Simulation summary

At the r²SCAN level, LuSnZn in P6_3/mmc shows a spin polarisation of the current, negative for the minority spin of 0.0 %, a highest plasma frequency of any direction of 2.88 eV, a resistivity times mean free path of 46.4 10⁻¹⁶ Ω m², a resistivity times mean free path, along the best axis of 38.5 10⁻¹⁶ Ω m² and a root-mean-square Fermi velocity of 6.39 10⁵ m/s.